Calculated properties

SevenNet-0 (machine-learned potential) predicts that a neutral Ni vacancy in Ni2Sn3 (space group P63/mmc) (30-atom cell, Sn-rich) has an E_form of 0.11 eV.

HSE06 predicts that Ti2Ru3Ga (space group P4/mmm) (remark: doubtful: it includes the strain energy of another functional's geometry) has a formation energy per atom of -0.90 eV atom⁻¹.

r2SCAN predicts that Pb at the Ga position (Pb_Ga) (site 3 of 5) in Ga5AlP4As2 (space group Pm) (x_Pb = 10%) has a unit cell dimension a of 6.813 Å, a lattice parameter b of 3.967 Å, a c of 9.699 Å, an average nearest-neighbor distance at the 4-coordinate dopant site of 2.675 Å and a relative change in volume per atom of 3.572 %.

PBEsol predicts that the (010) surface of Ta6W5Mo (space group Immm) (13.6 Å film) has a workfunction of 4.84 eV.